Calculated properties

Compound	Space group	Functional	Voigt–Reuss–Hill shear modulus [GPa]	E_Hill [GPa]	Highest zone-center phonon frequency of the computed cell [cm^-1]	Enthalpy of mixing ΔH_mix from the P3m1 end members BaInSnH and SrInSnH [meV per atom]	Voigt-Reuss-Hill Poisson ratio ν_VRH	Longitudinal wave velocity of the polycrystalline aggregate [km/s]
Ba2SrIn3Sn3H3	R3, no. 146	PET-OMat-S (machine-learned potential)	23.13	56.69	1062	0.256	0.225	3.423